Calculated properties

tetragonal Sc-Pd-Ag compound ScPd$_{2}$Ag [P4/mmm, tetragonal]; r²SCAN; ε$_{1}$ at 633 nm: 7.7; imaginary part of the dielectric function at 633 nm: 32
monoclinic yttrium platinum phosphide YPt$_{8}$P$_{2}$ [C2/m, monoclinic]; r²SCAN; energy width ΔE of the hyperbolic window: 0.00 eV; mean imaginary part of the interband dielectric function from 800 to 2500 nm: 43
trigonal rubidium calcium lead bromide Rb$_{3}$CaPb$_{2}$Br$_{9}$ [P$\bar{3}$m1, trigonal]; r2SCAN+rVV10 shifted to the HSE06 gap; refractive index extrapolated to infinite wavelength: 1.88; high-frequency dielectric constant: 3.55; index of refraction at 589 nm: 1.96; long-wavelength birefringence: 0.009; refractive-index anisotropy at 589 nm: 0.010; V$_{d}$: 15
cubic nickel arsenide Ni$_{7}$As [Fm$\bar{3}$m, cubic]; r2SCAN + SOC; magnetization due to electron spin: 0.53 T